DFT results

LAK predicts that LaAuCuGa<sub>2</sub> (P4/nmm) has an electronic density of states near the Fermi level (within about 0.2 eV) of 0.512 states/eV per atom.
r2SCAN meta-GGA gives ordered Sn<sub>0.6</sub>Si<sub>0.4</sub> (R-3m) (0.5 GPa) an average volume per atom of 28 Å³/atom.
DFT (PBEsol) gives Zr5NiZn4 (P4/mmm) (+1.6% biaxial strain in the (001) plane, other dimensions held) a strain energy of 6.586 meV per atom and an average in-plane normal stress (+ tensile, − compressive) of 3.834 GPa.
SevenNet-l3i5+D3(BJ) (machine-learned potential) predicts that Sr4PSbICl (P1) has a G<sub>VRH</sub> of 13.95 GPa, a VRH Young's modulus of 35.84 GPa, a maximum zone-centre vibrational frequency of the computational cell of 229.5 cm-1, a total energy with respect to the P2/m-ordered phase of 1.860 meV per atom, a Hill-averaged Poisson ratio of 0.285 and a longitudinal wave speed c<sub>L</sub> in a polycrystal of 3.380 km s⁻¹.
DFT (PBEsol) gives AuIF6 (Immm) a lattice parameter a of 6.179 Å, a b lattice parameter of 6.200 Å, a unit-cell edge length c of 8.805 Å, a ρ of 4.311 g/cm^3 and a smallest separation between any gold atom and another atom of 2.356 Å.
PBEsol+D3(BJ) gives In<sub>7</sub>Te (Fm-3m) a theoretical E<sub>gap</sub> of 0.0 eV.
MACE-MPA-0+D3(BJ) (machine-learned potential) predicts that Ta<sub>4</sub>Ir<sub>5</sub>Bi<sub>5</sub> (I-4) has an average volume per atom of 22 Å³/atom.
As measured, unstrained ZnSnP2 (I-42d) has a band gap of 1.66 eV. LAK gives chalcopyrite zinc tin diphosphide (I-42d) (under biaxial strain of +3% in the (110) plane) a theoretical lowest direct band-gap energy E<sub>dir</sub> of 1.257 eV.
HSE06 hybrid DFT gives Ti<sub>5</sub>Cu<sub>3</sub> (P4/mmm) an average volume per atom of 15 Å³/atom.
DFT (PBEsol) gives RbGaAsH (P63mc) (on the lattice of RbAlAsH) an elastic stiffness coefficient c<sub>33</sub> of 46.86 GPa, an elastic stiffness coefficient c<sub>44</sub> of 21.99 GPa, a Hill-averaged Poisson ratio of 0.231, a longitudinal wave speed c<sub>L</sub> in a polycrystal of 3.936 km s⁻¹, an aggregate shear-wave velocity V<sub>S</sub> of 2.328 km s⁻¹ and an elastic Debye temperature θ<sub>D</sub> of 270.4 K.
r2SCAN-L predicts that Ti<sub>5</sub>Cu<sub>4</sub>Al (P4/mmm) has an electronic density of states near the Fermi level (within about 0.2 eV) of 1.246 states/eV per atom.
PBEsol+DMFT gives FePd<sub>4</sub>Ni<sub>4</sub> (I4/mmm) a largest long-lived d-shell local moment in the paramagnetic state of 2.872 μ_B and a max. instantaneous d moment of 3.001 μ_B.
GFN1-xTB (tight binding) predicts that a 2D sheet of NbMoS<sub>4</sub> (in-plane strain: +2%, biaxial) has an electronic density of states near the Fermi level (within about 0.2 eV) of 0.944 states/eV per atom, a strain energy of 7.624 meV per atom and an average in-plane stress (tensile positive) of 1.707 N/m.
rev-vdW-DF2 gives Pu<sub>3</sub>Ge (P4mm) a magnetic moment per atom of 0.0 μB per atom.
DFT (PBEsol) predicts that HgZnSSe (R3m) has a G<sub>VRH</sub> of 20.05 GPa, a VRH Young's modulus of 54.09 GPa, an elastic stiffness coefficient c<sub>11</sub> of 84.99 GPa, an elastic stiffness coefficient c<sub>12</sub> of 41.29 GPa, an elastic stiffness coefficient c<sub>13</sub> of 44.22 GPa and an elastic stiffness coefficient c<sub>33</sub> of 114.1 GPa.
MGGAC predicts that RbHg<sub>2</sub>GaTe<sub>4</sub> (I222) has an electron effective mass of 0.26 m_0.
DFT (PBEsol) predicts that Co<sub>2</sub>CrGaO<sub>6</sub> (R3) (under biaxial strain of +0.8% in the (0001) plane) has a lattice strain perpendicular to the (0001) planes of -0.857 %.
DFT (PBEsol) predicts that IrMn<sub>3</sub>Ag<sub>2</sub> (Pm) (under biaxial strain of -1% in the (001) plane) has a lattice parameter a of 4.581 Å, a b lattice parameter of 4.476 Å, a unit-cell edge length c of 4.795 Å, a ρ of 11.01 g/cm^3, a nearest-neighbor distance averaged over all atoms of 2.623 Å and a minimum first-shell coordination distance d<sub>min</sub> of Ir of 2.588 Å.
DFT (PBEsol) predicts that MgRhF<sub>6</sub> (R-3) has an average volume per atom of 13 Å³/atom.
MACE-MPA-0 (machine-learned potential) gives Mn2SeTe (P3m1) (on the lattice of Cd2SeTe) a bulk modulus K of 32 GPa.
MACE-MPA-0 (machine-learned potential) predicts that FePtCuNi2 (Cm) (R3m order with 20% unlike pairs) has an energy per atom referenced to the Pm-ordered phase with 47% unlike pairs of 22.49 meV per atom.
r2SCAN meta-GGA predicts that Sc4RhCu2In (R-3m) (at 8 GPa) has an average volume per atom of 17 Å³/atom.
PET-OMAD-S (machine-learned potential) gives Y4SiPTe2 (Imma) (remark: without LO-TO splitting) a highest optical phonon frequency at Γ of 311 cm-1.
DFT (PBEsol) predicts that ordered In<sub>0.625</sub>Ga<sub>0.375</sub>As (Pmm2) (Pmm2-ordered, unlike-pair fraction 54%) has an energy per atom referenced to the Pmm2-ordered phase with 38% unlike pairs of -0.131 meV per atom.